[r²SCAN] Ca2 Na3 O6 Ta1 (C2/m, #12): cohesive energy with SOC = 5.43 eV atom⁻¹
[r²SCAN] F2 La2 O7 Ta2 (C2/m, #12): cohesive energy with SOC = 7.07 eV atom⁻¹
[r²SCAN] F6 Ir1 Na3 (P2₁/c, #14): cohesive energy with SOC = 3.97 eV atom⁻¹
[r²SCAN] Hf2 La3 N3 O4 (Imm2, #44): cohesive energy with SOC = 6.92 eV atom⁻¹